{"compound": "PbZr2O2", "space_group": "I4/mmm", "method": "DFT-r2SCAN", "energy of formation [eV/atom]": -2.3}
{"compound": "Cd₄Nb₂O₉", "space_group": "P3c1", "method": "DFT-r2SCAN", "density [g/cm³]": 6.76, "cohesive energy [eV/atom]": 4.89}
{"compound": "LaCoC", "space_group": "P4/mmm", "system": "double counting: fixed, bands: pbesol, kelvin: 600", "method": "PBEsol+DMFT at 600 K with a fixed double counting", "magnetic ions' share of the states at the poorer edge of the gap by DMFT, taken as 0 if there is no gap or a wide band sets it [%]": 0.00}
{"compound": "W₄MnSi₂", "space_group": "Cmmm", "method": "DFT-r2SCAN", "energy of formation [eV/atom]": -0.1}